rev-vdW-DF2//r2SCAN+rVV10 run on amorphous Si3N4 with 4.3 NH2 and 4.3 NH per nm², etch step (*N)2(*NH)SiF + HF(g) + HF(g) → (*N)(*NH)SiF2 + *NH + HF(g) (HF breaking the Si-N back bond (to *N), with a second HF as the proton's relay), at the Si that starts bonded to F at 1.61, N at 1.70, N at 1.78 and N at 1.82 Å, whose 1.78 Å bond breaks, 1.16 nm² cell (remark: not checked against measurements; a better way to the gas may need less; its edge-sharing tetrahedra may be unusually reactive; one patch of a glass that a learned potential made; one site of one small amorphous model; the surface is metastable, as it has a lower form) finished: energy required to desorb the volatile reaction product = 0.52 eV
rev-vdW-DF2//r2SCAN+rVV10 run on alpha-cristobalite SiO₂ (101) surface, single silanol coverage 4.9 /nm², reaction O-V(NMe2)3* → O-VH(NMe2)2* + MeN=CH2 (β-hydride elimination; following O-H* + V(NMe2)4 → O-V(NMe2)3* + HNMe2; the grafted V is bonded to one O of the surface), surface cell area 1.63 nm² (remark: not checked against measurements; the reference surface isn't in its lowest form) finished: energy needed to release the adsorbed product into the gas phase = 0.81 eV